Simulation summary

[rSCAN] trigonal SnSi3C4 (space group P3m1, #156), Sn-site Sc, at a (0001) biaxial strain of +1.5% (ordered structure's axes), site fraction 1/4 (remark: doubtful: it includes the strain energy of another functional's geometry): substitution energy = -0.87 eV
[DFT (PBE)] WC-type niobium nitride (space group P-6m2, #187), (11-20) surface plane, 10.4 Å slab: density of states within about 0.2 eV of the Fermi level = 0.466 states/eV per atom
[PET-MAD-S 1.6 (machine-learned potential)] rhombohedral PdCoOSe (space group R3m, #160), (11-20) surface plane, 9.5 Å slab: surface energy = 0.85 J/m²
[DFT-LDA] Sc2InGaN4 (space group P4/mmm), (110) surface, 11.2 Å film: work function = 4.39 eV
[DFT (PBEsol)] tetragonal YSc2InN4 (space group I-4m2, #119), neutral Sc-on-In antisite defect, 32-atom host supercell: calculated widest gap near the Fermi level = 0.542 eV, calculated gap between filled and empty levels = 0.542 eV
[HSE06@PBE] trigonal Mg3STe2 (space group P3m1, #156): calculated smallest direct gap = 2.460 eV
[r2SCAN meta-GGA] CuPt-ordered Ga2PAs, neutral P-on-As antisite defect, 28-atom simulation cell, with respect to the elemental phases (remark: doubtful: it includes the strain energy of another functional's geometry): formation energy = -0.06 eV
[r2SCAN+rVV10] SnGeSeS, sheet: electron affinity = 4.05 eV
[r2SCAN meta-GGA] In2Ga2P3Bi (space group Cm), (010) surface, 10.2 Å film: ionization potential = 4.86 eV
[PBE+D4] CsRbH2 (space group R-3m), (11-20) surface, 4.3 Å film: electron affinity = 0.81 eV
[r2SCAN meta-GGA] tetragonal SrLaBi (space group I4/mmm, #139): density of states within about 0.2 eV of the Fermi level = 0.827 states/eV per atom
[PET-MAD-S 1.6+D3(BJ) (machine-learned potential)] In5GaSe6 (space group Cm) (remark: without LO-TO splitting): highest zone-center phonon frequency = 260 cm⁻¹